Computed values

- regular Si-Si bond site in the near-interface region of SiO<sub>2</sub> on (001)-oriented Si<sub>0.75</sub>Ge<sub>0.25</sub> pseudomorphically strained to Si, 1.5 Å into the Si0.75Ge0.25 from interface 1, total charge +1, reaction: Si-H-Si → Si-Si + H on a nearby anion: r2SCAN meta-GGA (remark: one path at one site in one model; not checked against measurements) activation energy of the forward reaction 1.87 eV, back-reaction barrier, E<sub>b</sub>,rev 1.52 eV, ΔE<sub>rxn</sub> 0.35 eV
- an O vacancy near the interface of nitrided SiO2 on the polar faces of 4H-SiC, 0.4 Å into the amorphous SiO2 from interface 1, the Si face, (0001), of 4H-SiC against nitrided SiO2, total charge 0, reaction: Si-Si + HF → Si-F + H-Si: HSE06 hybrid DFT (remark: one path at one site in one model; may include a change elsewhere in the stack; not checked against measurements) activation energy of the forward reaction 1.12 eV, back-reaction barrier, E<sub>b</sub>,rev 2.41 eV, ΔE<sub>rxn</sub> -1.29 eV
- an As dangling bond (backed by one As, one Ga and one In) near the interface of Al2O3 on As-terminated In0.5Ga0.5As(001), 1.3 Å into the In0.5Ga0.5As from interface 1, the upper As-terminated (001) face of In0.5Ga0.5As against Al2O3, total charge 0, reaction: As-H → bare As + H on a nearby anion: RPBE (remark: one path at one site in one model; not checked against measurements) activation energy of the forward reaction 1.43 eV
- •Si≡Si3 defect near the HfSiO<sub>4</sub>/Si(001) interface, 0.5 Å into the Si from interface 2, the lower (001) face of Si against HfSiO4, total charge 0, reaction: Si-H + H′2 → Si-H′ + HH′: HISS (remark: one path at one site in one model; the same calculation in HSE06 missed its lab check) activation energy of the forward reaction 2.64 eV, back-reaction barrier, E<sub>b</sub>,rev 2.67 eV, ΔE<sub>rxn</sub> -0.03 eV
- a Ga dangling bond (backed by three N) near the interface of SiO2 on the polar faces of Al0.25Ga0.75N, 0.6 Å into the Al0.25Ga0.75N from interface 1, the metal face, (0001), of Al0.25Ga0.75N against SiO2, total charge 0, reaction: among the atoms of Ga• + HF, a step that breaks F-H and forms Al-F and O-H: HISS (remark: one path at one site in one model; a more direct path may be much lower; an end point may not be fully relaxed; the start is hardly a minimum; the climb out of an intermediate well exceeds this barrier; more than one step, with one saddle converged; no saddle lies above both ends; not checked against measurements) activation energy of the forward reaction 0.00 eV